Simulation summary

formula; system; theory; remark; energy relative to AbC AbbA stacking [meV per unit cell]; perpendicular distance between facing atomic planes of neighbouring layers [Å]
parallel bilayer of GaSe-type InS on SnSe2 midway between AbC AbbA and AbC BccB stacking; stacking written from the bottom layer up, anion sites capitalized, lattice mismatch fully accommodated by strain; rev-vdW-DF2; "not checked against measurements; sensitive to the choice of valence shells"; 21.95; 3.111